DFT results

B$_{3}$N$_{3}$H$_{3}$Br$_{3}$ (No. 62) by r2SCAN+rVV10 -> mean force-constant self-term for B 534 N/m, mean force-constant self-term for N 731 N/m, mean force-constant self-term for H 269 N/m, mean force-constant self-term for Br 114 N/m